First-principles data

PuGa (Immm) | r2SCAN meta-GGA | interband part of Im ε(ω) at a photon energy of 0.5 eV 63 | interband part of Im ε(ω) at a photon energy of 0.75 eV 50 | interband part of Im ε(ω) at a photon energy of 1 eV 43 | interband part of Im ε(ω) at a photon energy of 1.25 eV 34 | interband part of Im ε(ω) at a photon energy of 1.5 eV 29 | interband part of Im ε(ω) at a photon energy of 2 eV 24
MoAuAl$_2$ (P4/mmm) | r2SCAN meta-GGA | interband part of Im ε(ω) at a photon energy of 0.5 eV 11 | interband part of Im ε(ω) at a photon energy of 0.75 eV 10 | interband part of Im ε(ω) at a photon energy of 1 eV 11 | interband part of Im ε(ω) at a photon energy of 1.25 eV 16 | interband part of Im ε(ω) at a photon energy of 1.5 eV 14 | interband part of Im ε(ω) at a photon energy of 2 eV 18
CoRuSi (P4/nmm) | r2SCAN meta-GGA | interband part of Im ε(ω) at a photon energy of 3 eV 14 | interband part of Im ε(ω) at a photon energy of 5 eV 8.2
V3Cr3Mn2 (Pmmm) | r2SCAN meta-GGA | interband part of Im ε(ω) at a photon energy of 0.5 eV 37 | interband part of Im ε(ω) at a photon energy of 0.75 eV 33 | interband part of Im ε(ω) at a photon energy of 1 eV 26 | interband part of Im ε(ω) at a photon energy of 1.25 eV 23 | interband part of Im ε(ω) at a photon energy of 1.5 eV 22 | interband part of Im ε(ω) at a photon energy of 2 eV 22
NiPdAgIn (F$\bar{4}$3m) | r2SCAN meta-GGA | interband part of Im ε(ω) at a photon energy of 0.5 eV 26 | interband part of Im ε(ω) at a photon energy of 0.75 eV 10 | interband part of Im ε(ω) at a photon energy of 1 eV 14 | interband part of Im ε(ω) at a photon energy of 1.25 eV 14 | interband part of Im ε(ω) at a photon energy of 1.5 eV 13 | interband part of Im ε(ω) at a photon energy of 2 eV 16
La$_3$Ru$_2$Sn$_7$ (Cmmm) | r2SCAN meta-GGA | interband part of Im ε(ω) at a photon energy of 0.5 eV 67 | interband part of Im ε(ω) at a photon energy of 0.75 eV 37 | interband part of Im ε(ω) at a photon energy of 1 eV 24 | interband part of Im ε(ω) at a photon energy of 1.25 eV 22 | interband part of Im ε(ω) at a photon energy of 1.5 eV 23 | interband part of Im ε(ω) at a photon energy of 2 eV 18
Ca$_2$Au$_5$Ga$_4$ (Fmmm) | r2SCAN meta-GGA | interband part of Im ε(ω) at a photon energy of 0.5 eV 103 | interband part of Im ε(ω) at a photon energy of 0.75 eV 61 | interband part of Im ε(ω) at a photon energy of 1 eV 51 | interband part of Im ε(ω) at a photon energy of 1.25 eV 35 | interband part of Im ε(ω) at a photon energy of 1.5 eV 22 | interband part of Im ε(ω) at a photon energy of 2 eV 12
ScMgCd$_2$ (Fm$\bar{3}$m) | r2SCAN meta-GGA | interband part of Im ε(ω) at a photon energy of 3 eV 20 | interband part of Im ε(ω) at a photon energy of 5 eV 7.3
La$_4$Ir$_3$ (R$\bar{3}$m) | r2SCAN meta-GGA | interband part of Im ε(ω) at a photon energy of 0.5 eV 60 | interband part of Im ε(ω) at a photon energy of 0.75 eV 25 | interband part of Im ε(ω) at a photon energy of 1 eV 15 | interband part of Im ε(ω) at a photon energy of 1.25 eV 17 | interband part of Im ε(ω) at a photon energy of 1.5 eV 31 | interband part of Im ε(ω) at a photon energy of 2 eV 19
CaPdGa (Pnma) | r2SCAN meta-GGA | interband part of Im ε(ω) at a photon energy of 0.5 eV 75 | interband part of Im ε(ω) at a photon energy of 0.75 eV 42 | interband part of Im ε(ω) at a photon energy of 1 eV 30 | interband part of Im ε(ω) at a photon energy of 1.25 eV 25 | interband part of Im ε(ω) at a photon energy of 1.5 eV 19 | interband part of Im ε(ω) at a photon energy of 2 eV 11
Pd$_2$AuZn$_5$ (I4/mmm) | r2SCAN meta-GGA | interband part of Im ε(ω) at a photon energy of 0.5 eV 186 | interband part of Im ε(ω) at a photon energy of 0.75 eV 61 | interband part of Im ε(ω) at a photon energy of 1 eV 32 | interband part of Im ε(ω) at a photon energy of 1.25 eV 18 | interband part of Im ε(ω) at a photon energy of 1.5 eV 11 | interband part of Im ε(ω) at a photon energy of 2 eV 4.9
Mg$_2$Rh$_4$AlSi (P4/mmm) | r2SCAN meta-GGA | interband part of Im ε(ω) at a photon energy of 0.5 eV 19 | interband part of Im ε(ω) at a photon energy of 0.75 eV 18 | interband part of Im ε(ω) at a photon energy of 1 eV 22 | interband part of Im ε(ω) at a photon energy of 1.25 eV 24 | interband part of Im ε(ω) at a photon energy of 1.5 eV 24 | interband part of Im ε(ω) at a photon energy of 2 eV 18